| crystal | space group | case | theory | lowest zone-centre optic mode frequency (negative when imaginary) [cm-1] |
|---|---|---|---|---|
| Hf2ZrVN4 | Pmmm | - | GGA-PBEsol | 119.6 |
| Fe3Si2 | No. 166 | - | MACE-MPA-0 (machine-learned potential) | 96.47 |
| GeSnSTe | No. 119 | - | PET-OMat-S (machine-learned potential) | -150.4 |
| Pr2SeH4 | No. 166 | - | MACE-MPA-0 (machine-learned potential) | 80.55 |
| ZrHf2N | No. 129 | - | PET-OMat-S (machine-learned potential) | 62.81 |
| NbWAl6 | No. 65 | - | GGA-PBEsol | -46.28 |
| V7Zn | No. 139 | - | HSE | 91.64 |
| Pb4Ga4GeS12 | No. 114 | (001)-plane biaxial strain: +3.6% | PET-OMAD-S (machine-learned potential) | 17.47 |